Calculated properties

CuClI (space group C2/m, #12), 2D sheet, 1-layer slab / rev-vdW-DF2 / formation enthalpy: -0.46 eV/atom
Y6GaSn2 (space group P-62m, #189) / GGA-PBEsol (remark: without LO-TO splitting) / highest-frequency Γ mode without LO–TO splitting: 182 cm^-1
Cs2HfCl4Br2 (space group C2/m), (001) surface, 12.2 Å film / r²SCAN / conduction band minimum below the vacuum level: 2.53 eV
(10-10) Ca2RhIn3 surface (space group P63/mmc, #194), thickness t = 5.1 Å / r²SCAN / average nearest-neighbor distance: 2.979 Å / distance between the top and bottom atomic planes of the slab: 3.804 Å / minimum atomic pair distance r_min: 2.802 Å
(110) Mg2Zr2Ti surface (space group I4/mmm, #139), thickness t = 4.3 Å / r2SCAN+D3(BJ)-ATM / surface formation energy: 1.50 J/m^2
(11-20) Mg3Ga surface (space group P-6m2, #187), thickness t = 6.4 Å / HSE / theoretical electronic band gap: 0.00 eV
(100) TiNb4 surface (space group C2/m, #12), thickness t = 20.2 Å / r²SCAN / E_vac − EF: 3.62 eV
(11-20) Zr3C surface (space group R-3m, #166), thickness t = 4.9 Å / HSE / theoretical electronic band gap: 0.00 eV
(110) TiTa2 surface (space group I4/mmm, #139), thickness t = 13.9 Å / vdW-DF-C09 / density of states within about 0.2 eV of the Fermi energy: 1.560 states/eV per atom
CaPt2GaSi (space group Cmme) / r²SCAN / density of states within about 0.4 eV of the Fermi energy: 0.501 states/eV per atom
MoRhP (space group Pnma, #62), neutral phosphorus antisite on the rhodium site, periodic cell with 24 atoms / GGA-PBEsol / density of states within about 0.4 eV of the Fermi energy: 0.608 states/eV per atom
(100) Ni2PtF8 surface (space group C2/m, #12), thickness t = 9.2 Å / r2SCAN+rVV10 (remark: not the ground state) / net magnetic moment μ: 0.36 μB per atom
Ga4SbP3 (space group P63mc, #186) / HSE / density: 4.608 g/cm³ / average nearest-neighbor distance: 2.404 Å / unit-cell parameter a: 7.929 Å / unit-cell parameter c: 6.532 Å / mean bond length at the P site for 4-fold coordination: 2.386 Å / mean bond length at the Sb site for 4-fold coordination: 2.594 Å
Ag2TcI6 (space group R-3), sheet, 1 layer / r2SCAN+rVV10 / density of states within about 0.2 eV of the Fermi energy: 1.324 states/eV per atom
SbSe2 (space group P-3m1), sheet, 3 layers / vdW-DF2 / energy of cleavage: 0.34 J/m^2
(110) Hf3Fe2Cu surface (space group P4/mmm, #123), thickness t = 10.9 Å / SevenNet-0 (machine-learned potential) / surface formation energy: 1.76 J/m^2